Simulation summary

Formula; Symmetry; Functional; Remark; Excess enthalpy over a mechanical mixture of I-42d SiS2 and I-42d SiTe2 [meV/atom]
SSiTe; No. 24; r2SCANh; doubtful: it includes the strain energy of another functional's geometry; 40.16